At the DFT-r2SCAN level, CdPtH6 in R-3 shows a mass per unit volume of 6.933 g/cc, an avg. NN distance r$_{NN}$ of 1.685 Å, an a-axis length of 4.628 Å, a lattice parameter c of 12.15 Å and a mean distance d$_{avg}$ of the 6 nearest atoms from the Cd site of 2.040 Å.

At the DFT-r2SCAN level, VCo$_{5}$ in Cmmm (remark: doubtful) shows a magnetic moment per atom of 1.07 μB per atom.

At the HSEsol level, Sc$_{3}$ZnAl$_{2}$ in P4/mmm ((110) in-plane biaxial strain of +3%) shows a N(E) within ~0.2 eV of E$_{F}$ of 0.413 states/eV per atom, a strain energy of 20.08 meV/atom and a ⟨σ$_{∥}$⟩ (tension positive) of 5.438 GPa.

According to SG4, SrPtGe3 in Fmm2 has a volume of 20.1 Å^3/atom.